Q: What does RPBE give for Al diffusion along the Σ3 (112)[1-10] symmetric tilt grain boundary in fcc Rh (remark: the same calculation in r2SCAN missed its lab check)?
A: The E_m of the Al–vacancy complex on Rh sites, ∥ [1-10] is 0.85 eV, the E_m of the Al–vacancy complex on Rh sites, ∥ [11-1] is 0.92 eV, the aluminum interstitial or interstitialcy migration barrier in the [1-10] direction is 1.02 eV and the aluminum interstitial or interstitialcy migration barrier in the [11-1] direction is 1.58 eV.